First-principles data

ZrGe2 on Si(001) by r²SCAN with HSE06 band edges => electron barrier height 0.372 eV, hole barrier height 0.747 eV
Fm-3m MgO(100) on I-42m Cu2ZnGeS4(110) by r²SCAN+rVV10 => work per unit area to separate the interface into two free surfaces 0.430 J m⁻², shortest nearest-neighbor distance across the interface 2.00 angstrom, interface dipole potential step ΔV -1.40 eV
cubic LaPt2(111)/α-B6O(0001) contact by r²SCAN+rVV10 with HSE06 band edges (remark: this method failed a lab check: a barrier's change between two metals on one substrate) => electron barrier height 0.525 eV, hole barrier height 2.28 eV
Fm-3m LiF(100) on F-43m AlAs(110), fit 2 by r²SCAN+rVV10 => work per unit area to separate the interface into two free surfaces 0.366 J m⁻², shortest nearest-neighbor distance across the interface 1.83 angstrom, interface dipole potential step ΔV -2.74 eV
tetragonal indium zirconium tin telluride (InZr2SnTe2) (P-4m2) by DFT (r2SCAN) => mass per unit volume 7.63 g/cm3, formation energy ΔEcp relative to the most competing phases -3 meV per atom, cohesive energy 4.36 eV atom⁻¹, DOS(EF) 0.21 per eV per atom
PrNi4Ga (Cmmm) by DFT (r2SCAN) => V/N 14.4 Å^3/atom
orthorhombic BaTiO3(100) on a cubic CoAl2O4(100) substrate by r²SCAN+rVV10 => work per unit area to separate the interface into two free surfaces 2.31 J m⁻², shortest nearest-neighbor distance across the interface 1.76 angstrom, interface dipole potential step ΔV -0.0656 eV
In0.875Ga0.125As/Al0.0625Ga0.9375Sb on GaSb(001) by HSE06+SOC => conduction-band offset (second layer minus the first layer) 0.911 eV, valence-band offset (first layer minus the second layer) -0.489 eV, theoretical bandgap of the first layer 0.218 eV, theoretical bandgap of the second layer 0.640 eV
cubic SrF2(110) on a tetragonal MgSiAs2(001) substrate, coincidence cell 2 by r²SCAN+rVV10 => work per unit area to separate the interface into two free surfaces 0.545 J m⁻², shortest nearest-neighbor distance across the interface 1.90 angstrom, interface dipole potential step ΔV -2.30 eV
Fm-3m PbF2(110) on R-3m KSmS2(10-14), fit 2 by r²SCAN+rVV10 with HSE06 band edges (remark: 4f levels left out) => valence-band offset (film minus the substrate) -2.12 eV, conduction-band offset (film minus the substrate) 0.216 eV
CaCdHf2O6 (Pmc21) by DFT (r2SCAN) => modulus of rigidity (G) 89 GPa, Young's modulus E 229 GPa
B2 nickel beryllide by DFT (r2SCAN) => incompressibility 199 GPa
MgAl2S4 on SnSe2 by HSE06 with r²SCAN's spin-orbit shift => theoretical bandgap of the bottom layer 1.45 eV, theoretical bandgap of the top layer 3.02 eV
columbite MgNb2O6(100)/orthorhombic Ta3N5(110) interface by r²SCAN+rVV10 with HSE06 band edges => valence-band offset (film minus the substrate) -1.91 eV, conduction-band offset (film minus the substrate) 1.04 eV
MgMoN2 (P63/mmc) by hybrid DFT (HSE06) => theoretical minimum direct band gap 2.38 eV
CrB-type HfAl (Cmcm) by DFT (r2SCAN) => total magnetic moment per atom 0.00 μ_B/atom